At the PBEsol ΔSCF on r2SCAN+rVV10 geometries level, a surface Al atom (bonded to 3 O, and to F of the adsorbate; 0.6 Å above the adsorbate-free surface's top heavy atom) beside intact adsorbed MoF6 on bare alpha-Al₂O₃ (0001) (surface coverage 0.73 nm⁻²) (remark: its lab check passed, but had no case like this; partly dissociated, with a bond stretched by over 18%; its calibration, in a metal, may not carry over; at best metastable, as a reacted form is lower; a bond of the surface opens) shows an Al 2p3/2 BE (vs. E_vac of the adsorbate-free surface, one-point calibration to experiment) of 79.31 eV.